Calculations on amorphous Ge31Sb23As8Te38 with r²SCAN with HSE06's shift (remark: a learned potential made the glass) yield a refractive index at 1550 nm of 5.091.
With r²SCAN+rVV10, we obtain for amorphous Ag17As33S50 (at.%) (remark: a learned potential made the glass) a harmonic heat capacity (100 K) of 0.258 J/(g K), a harmonic heat capacity (150 K) of 0.321 J/(g K), a harmonic heat capacity (200 K) of 0.357 J/(g K), a harmonic heat capacity (250 K) of 0.377 J/(g K), a harmonic heat capacity (300 K) of 0.389 J/(g K) and a harmonic heat capacity (400 K) of 0.403 J/(g K).